DFT results

r2SCAN+rVV10 gives Hf on B's site in free-standing monolayer h-BN (remark: such values missed their lab check) a (0/+1) defect level above the top of the valence band of 1.40 eV and an ε(+1/0) vs. vacuum of -4.64 eV.
r2SCAN predicts that the hydrogen-zinc pair (Hᵢ–Zn_Al) in wurtzite AlN (P6₃mc, no. 186) (net spin 0 μB at charge 0 and 1 μB at charge -1, in a metastable form at charge 0) (remark: one charge is never the lowest (negative U); from an extrapolated curve; such values missed their lab check) has an energy released on relaxing charge state -1 from the equilibrium geometry of charge state 0 to its own of 4.87 eV.
RPBE predicts that Cl substituting for Cu at the coincidence interface of Al-terminated θ-CuAl2(001) with N-terminated WC-type TaN(0001) (one solute atom per 1.08 nm², matched at 3:15 surface cells, rotated by 15°, TaN strained by 0.1% and -3.7%) (remark: not checked against measurements; an idealized interface, with no sites tried inside the TaN; the solute relaxes over 1 Å off that site) has a segregation energy from its most stable form, off the lattice sites beside an empty Cu site, in bulk CuAl2 (negative if bound) (most stable site) of -2.25 eV.
r2SCAN+rVV10 predicts that one N2 molecule in amorphous-phase InGaZnO₄ (at one cell's bottleneck, centred 0.66 Å from the nearest atom of the undisturbed glass, closest contact N to Zn 2.24 Å) (remark: a learned potential made the glass; bonds of the glass change; one of the path's saddles is unconfirmed, so the barrier may be too low; a lower path may be missing) has a hop length of 0.8 Å, a greatest start-to-end displacement of an atom of the glass matrix in the activated hop of 2.4 Å, a single-jump Ea from the less stable side (coarser settings) of 0.66 eV and a single-jump Ea from the more stable side (coarser settings) of 1.27 eV.
HSE06 predicts that interstitial H atom in the vicinity of the a-La₂O₃/a-SiO₂ interface (2.4 Å into the amorphous SiO2 from interface 1, bonded to 1 O at charge +1, bonded to 1 Si at charge -1) (remark: one site in one model; includes a wider rearrangement of the stack; not converged with the cell's size; this method missed its lab check) has a defect level (+1/-1) above EV of a-La₂O₃ of 2.68 eV, a (+1/-1) charge transition level below the CBM of amorphous La₂O₃ of 2.04 eV, a defect level (+1/-1) above EV of a-SiO₂ of 4.71 eV and a (+1/-1) charge transition level below the CBM of amorphous SiO₂ of 2.76 eV.
r2SCAN predicts that V_Pt at the maximum of the generalized stacking fault energy curve for 1/6[112̄] slip on (111) in Pt (Fm3̄m, no. 225) (remark: not checked against measurements) has a segregation energy at the site closest to the fault plane (negative = bound) of 0.133 eV and a ΔE_seg (most favorable site near the fault, negative = segregation favored) of -0.049 eV.
HISS predicts that a vacancy of Zn in zinc-blende ZnS (F-43m) (net spin 1 μB at charge -1 and 0 μB at charge -2) (remark: one charge is never the lowest (negative U); such values missed their lab check) has an energy released on relaxing charge state -1 from the equilibrium geometry of charge state -2 to its own of 0.45 eV, a Huang–Rhys factor on the q = -1 potential energy surface, starting from the q = -2 structure of 23, a ħΩ (charge -1, -1/-2 configuration coordinate) of 17 meV, an energy released on relaxing charge state -2 from the equilibrium geometry of charge state -1 to its own of 0.57 eV, a Huang–Rhys factor on the q = -2 potential energy surface, starting from the q = -1 structure of 28 and a ħΩ (charge -2, -1/-2 configuration coordinate) of 18 meV.
r2SCAN ΔSCF on r2SCAN+rVV10 geometries gives a C atom (in C5H7O2; bonded to O and 2 C; one of 2 alike) of reacted acetylacetone (enol) (split into C5H7O2 (on Hf) and H (on O)) on hydroxylated (1̄11) surface of monoclinic HfO₂ with 2.3 terminal and 2.3 bridging OH groups per nm² (coverage 0.76 per nm²) (remark: not checked against measurements; other products may be lower) an initial-state part of the C 1s shift (relative to C bonded to O and 2 C in gaseous Hacac, C-O 1.25 Å, C-C 1.43 to 1.50 Å) of 0.80 eV.
rev-vdW-DF2 gives the reaction Ru(CH3)Cp(CO)2* → Ru(CH3)Cp(CO)* + CO* on Ru(0001) precovered with 7.5 CO per nm² (1.59 nm² cell) a dTS(Ru-C), breaking bond of 2.59 Å, a TS imaginary mode frequency with a frozen slab (absolute value) of 85 cm-1, a net adsorbate charge at the transition state from Bader analysis of -0.24 e and a ΔZPE‡ (forward) of -0.02 eV.
r2SCAN predicts that the Si→Sb substitution at the coincident-site-lattice interface of C54 TiSi₂(001) and TiN(111) with N termination (one solute atom per 1.38 nm², matched at 7:19 surface cells, rotated by 4.2°, TiN strained by -3.1% and -3.6%, with a the shortest axis and c the longest) (remark: not checked against measurements; an idealized interface, with no sites tried inside the TiN; the host has moments that may be an artifact; the conductor would break within itself first; the fracture surfaces are metastable) has an E_seg,FS (substitutional site in bulk TiSi₂, solute on the TiSi₂ fracture surface, negative if favourable) of -2.16 eV.
r2SCAN on r2SCAN+rVV10 geometries predicts that a C atom (bonded to 3 H and C; 4.2 Å above the adsorbate-free surface's top heavy atom) of intact adsorbed ZnEt2 on bare W(110) (coverage 0.88 per nm²) (remark: at best metastable, as a reacted form is lower; a charge-transfer final state, so the main line may lie higher) has a C Bader charge (core-hole state, incl. hole charge) of -1.09 e and a gain in QTAIM electron population of the adsorbate due to the core hole (exaggerates the charge transfer) of 0.51.
HISS + transition-state theory with a kT/h prefactor predicts that a Si dangling bond with back-bonds to two Si and one Ge near the interface between the HfO₂/SiO₂ bilayer and Si₀.₅Ge₀.₅(001) pseudomorphic to Si (0.6 Å into the Si0.5Ge0.5 from interface 4, the lower (001) face of Si0.5Ge0.5 against SiO2, total charge +1, reaction: Si-H + H on an anion → bare Si + H2) (remark: one path at one site in one model; the reactants have a lower arrangement; the same calculation in HSE06 missed its lab check) has a log10 of the ZPE-corrected forward rate constant in s⁻¹ at 125 °C of -2.5 and a log10 of the ZPE-corrected forward rate constant in s⁻¹ at 400 °C of 4.0.
r2SCAN-D4//ωB97X-D3(BJ) gives the reactant complex of the protolysis reaction WO₂Cl₂ + (CH₃)₂NNH₂ → WO₂(CH₃N(CH₃)NH)Cl + HCl in the gas phase (singlet) (remark: not checked against measurements) a 298 K enthalpy referenced to the isolated reactants of -98.8 kJ mol⁻¹.
harmonic transition-state theory on optB88-vdW//rev-vdW-DF2 predicts that the decomposition of NiCl₂* to NiCl* + Cl* over Al/Ni-terminated NiAl(110) in the presence of coadsorbed CH₃ (7.5 nm⁻²) (0.94 nm² cell) (remark: the same calculation in rev-vdW-DF2 missed its lab check on clean surfaces' barriers; the layer has a lower arrangement that the search missed; the saddle has no imaginary mode on a rigid slab; the layer rearranges into a higher form than its reference, and a lower one may exist; the barrier may be too low, as DFT didn't follow the whole path) has a log10(sr) at 300 °C, with sr the reactive sticking coefficient without blocking by the layer of 0.0.
HSE06 gives the yttrium-tantalum pair (YZr–TaZr) in monoclinic ZrO₂ (charge -1, spin 1/2, about C1 symmetry, nucleus: Zr with 7 O at 2.05 to 2.28 Å, 3.43 Å from the atom with the most spin) (remark: hardly checked against measurements for such a metal; the isotropic part is numerically unsure by about 3 MHz; the isotropic part lacks core polarization) a zirconium-91 principal hyperfine coupling (smallest in magnitude) of -10.9 MHz, a zirconium-91 principal hyperfine coupling (intermediate in magnitude) of -12.3 MHz and a largest-magnitude principal value of the ⁹¹Zr hyperfine tensor of -12.9 MHz.
r2SCAN gives Cd migration by the interstitial mechanism in W2C (P-31m) a QB(Cd, TS) from Bader charge analysis of -0.08 e, a transition-state cadmium magnetic moment of 0 Bohr magnetons, a saddle-point relaxation volume of 19.7 Å^3, a nearest cadmium-tungsten distance at the transition state of 2.43 Å and a nearest cadmium-carbon distance at the transition state of 2.51 Å.
r2SCAN + T-matrix and Boltzmann transport gives substitutional cobalt (CoC) in diamond (C) (charge -2, 3 unpaired electrons, no free-carrier scattering, 1e20 defects/cm³) (remark: this method missed its lab check on dopants that give free carriers; leaves out scattering by the defect's spin or reorientation) an average rate of phonon scattering by defects at 4 THz of 1.3 ns⁻¹, an average rate of phonon scattering by defects at 6 THz of 16 ns⁻¹, an average rate of phonon scattering by defects at 8 THz of 570 ns⁻¹, an average rate of phonon scattering by defects at 12 THz of 79 ns⁻¹, an average rate of phonon scattering by defects at 16 THz of 130 ns⁻¹ and an average rate of phonon scattering by defects at 24 THz of 110 ns⁻¹.
LC-ωPBE-D3(BJ)/SMD//B3LYP-D4 gives the aqueous cleavage of the Hf-O bond of Hf(OH)3-OSi(OH)3 (a cluster model of a silicate of Hf) by acid hydrolysis with H3O⁺ (3 further explicit waters, etchant at 1 mol/L, hydrolysis) (remark: this method missed its lab check; the metal has fewer neighbors than in many solids, so may react far more easily than its film; the metal may hold too few waters; ωB97M-V's barriers on metals are below measured ones; forms with a further bridge, which can be much lower, were left out) a largest free energy barrier at 25 °C measured from the reactants or any preceding minimum of 57.0 kJ mol⁻¹ and a log10 of the Eyring rate constant per bond (s⁻¹) at 25 °C and 1 M etchant of 2.8.
HSE06 ΔSCF on r2SCAN geometries gives a Ga atom (neighbours O at 1.83, 1.85 and 1.86 Å; H at 1.59 Å; nearest metal Ga at 2.87 Å; 1.59 Å from the defect) at an O vacancy holding two H (charge +2; as one H on metal and a hydroxyl; the missing O was bonded to 2 Ga and 1 Zn; nearest metals Ga at 1.7 Å, Zn at 2.0 Å, Ga at 2.5 Å, Zn at 2.9 Å and Ga at 3.1 Å) in amorphous gallium-zinc oxide (2:1 Ga:Zn) (remark: not checked against measurements; a learned potential made the glass; includes a lasting rearrangement of the glass; without the cell's charged background, about 0.2 eV higher per unit of positive charge) a Ga 2p XPS binding energy shift vs. the mean over Ga atoms in the defect-free film of -0.10 eV.
r2SCAN on HSE06 geometries predicts that the oxygen-silicon pair (Oᵢ–Si_Hf) in ZrHfO₄ (Pc, no. 7) (polar orthorhombic phase, Hf and Zr in alternate (001) planes, charge +1, spin 1/2, about C1 symmetry, nucleus: Si with 6 O at 1.73 to 1.88 Å, part of the defect, 1.83 Å from the atom with the most spin) (remark: this charge is never the stable one) has a net spin within the atom's Voronoi cell of -0.007 electrons.
HSE06 predicts that C on Si's site with added H near the interface of nitrided SiO2 on the polar faces of 4H-SiC (5.8 Å into the 4H-SiC from interface 1, the Si face, (0001), of 4H-SiC against nitrided SiO2) (remark: one site in one model; not checked against measurements) has an Eb (positive = bound) vs. H_i at 4.9 Å depth in 4H-SiC, EF = E_VBM of 4H-SiC of 1.85 eV, an Eb (positive = bound) vs. H_i at 4.9 Å depth in 4H-SiC, EF = (EV + EC)/2 of 4H-SiC of 1.96 eV and a binding energy of H (positive for bound) referenced to the H interstitial 4.9 Å deep in 4H-SiC, EF at the conduction-band minimum of 4H-SiC of 1.28 eV.
r2SCAN+rVV10 gives the reaction AlMe2* → AlMe* + Me* (further dissociation; following AlMe3 → AlMe2* + Me*; the grafted Al is bonded to three O of the surface) on pristine α-Al₂O₃(0001) (1.37 nm² cell) (remark: not checked against measurements; other bonds change too) an energy change of the reaction of -0.35 eV.
r2SCAN+rVV10//rev-vdW-DF2 predicts that the reaction Al(EtCp)(CH3)2* → Al(CH3)2* + (EtCp)* on Al-terminated RuAl(100) (remark: the same calculation in rev-vdW-DF2 missed its lab check; an adsorbate's ring lies on the surface, and has nearly left its metal) has a barrier height from the adsorbed reactant to the transition state of 0.58 eV.
r2SCAN molecular dynamics predicts that the recoil ejection of S from the surface of monolayer of MoS2, then modified (S replaced by 2 O: 2.9 per nm²) (kick along the outward normal to the S atom, which has 4 S-Mo bonds to the surface and lies 2.17 Å below the highest atom, 1.40 nm² cell at 0 K, one trajectory after a recoil of 7.75 eV) has a displacement of S along the outward surface normal after 106.12 fs of 3.54 Å, a displacement of S along the outward surface normal after 130.12 fs of 4.06 Å, a displacement of S along the outward surface normal after 151.12 fs of 4.54 Å and a displacement of S along the outward surface normal after 172.12 fs of 5.02 Å.
harmonic transition-state theory on optB88-vdW//rev-vdW-DF2 predicts that SiH₂I₂(ad) → SiHI₂(ad) + H(ad) on Ni/Si-terminated NiSi(111) precovered with 7.8 × 10¹⁴ Ni atoms/cm² (1.16 nm² cell) (remark: the same calculation in rev-vdW-DF2 missed its lab check on clean surfaces' barriers; the path may rise further; only an estimate, as no saddle converged; further bonds break past the saddle) has a log10 of the probability of reaction per surface impingement from the gas at 300 °C of 0.0.
r2SCAN gives a single F atom inserted into amorphous Ta₃₆Si₁₄N₅₀ (in one cell, at the most stable site, with nearby atoms Ta 2.22, Ta 2.35, Ta 2.40, Ta 2.56 Å away) (remark: a most stable site has a host atom moved to another place, and a lower one may have been missed; a learned potential made the glass) an ω_min of the three F vibrational modes in the frozen-host approximation of 223 cm-1, an intermediate of the three vibrational eigenfrequencies of the F atom in a static host of 255 cm-1 and a vibrational frequency ν_max of F (highest of 3 modes, fixed host) of 347 cm-1.
r2SCAN gives interstitial V next to a vacancy of Co in CoSi2 (Fm-3m) (in a hole beside the vacant site) an Ω_rel (supercell size: 192 sites) of 5.8 Å^3, a nearest defect atom–Si distance of 2.41 Å, a V–vacancy-centre distance of 2.66 Å and a Q_Bader(V), defect atom of 0.89 e.
LAK on r2SCAN geometries gives an O atom (bonded to 3 Ga; 3.71 Å from the defect) at interstitial H (charge -1; as a hydroxyl; nearest metals Ga at 2.6 Å, Ga at 2.6 Å, In at 2.6 Å, Ga at 2.6 Å and In at 2.7 Å) in amorphous In-Ga-Zn oxide (In:Ga:Zn = 3:2:1) (remark: such values missed their lab check; a learned potential made the glass; it may ionize in a larger cell; metals trap two of the electrons, and in HSE06 such forms are almost never as stable as charge +1) a C_Q(¹⁷O) of 5.96 MHz.
HSE06 (relaxed in HSE06) gives Cl on O's site in amorphous Ga-Zn oxide (Ga:Zn = 1:1) (at an O site originally bonded to Ga at 1.83 Å, Ga at 1.84 Å, Zn at 1.98 Å) (remark: a learned potential made the glass; not checked against measurements; one site in one model; one of its charges may have a lower form; the ion has left its site, so it's more like an interstitial near a neutral vacancy; includes a lasting rearrangement of the glass) a (−1/+1) defect level below the bottom of the conduction band of 0.04 eV.
DD-PBE0 on HSE06 geometries gives platinum replacing silicon (PtSi) in 4H-SiC (4H polytype, charge -1, spin 3/2, on the hexagonal site of Si, about C3v symmetry, nucleus: Si with 4 C at 1.84 to 1.90 Å, 3.09 Å from the atom with the most spin, mean of 6 alike) a net spin within the atom's Voronoi cell of 0.033 electrons.
HSE06 gives Rh on Al's site in Al2SbAs (P-4m2) (an ordered alloy, with the pure elements as reservoirs) (remark: a hybrid suits this metal reservoir poorly; not checked against measurements) a defect formation energy at mid-gap of 1.31 eV, a ground-state defect charge for EF − EV = Eg/2 of 0.00 e, a formation energy in the +1 charge state with the Fermi level at the valence band maximum of 1.17 eV, a formation energy in the 0 charge state with the Fermi level at the valence band maximum of 1.31 eV and a formation energy in the -1 charge state with the Fermi level at the valence band maximum of 2.38 eV.
ωB97M-V//r2SCAN+rVV10 gives hexafluoroacetylacetone in its enol form on a pristine GaN(101̄0) surface (coverage 1.01 per nm², reacted: split into C5HO2F6 (on Ga and N) and H (on N), 1 O-H bond opened) (remark: not checked against measurements; other products may be lower) an E_ads for reactive adsorption from the gas phase (negative if exothermic) of -4.50 eV.